DFT results

The (010) surface of triclinic PdGaF6 (P-1, triclinic) (3.7 Å thick film) was studied in r2SCAN meta-GGA, where its surface energy σ equals 0.54 J/m^2.
Within HSE06 hybrid DFT, the (010) surface of monoclinic LiCaGaN2 (P21/c, monoclinic) (13.8 Å thick film) is found to have a surface energy σ of 1.40 J/m^2.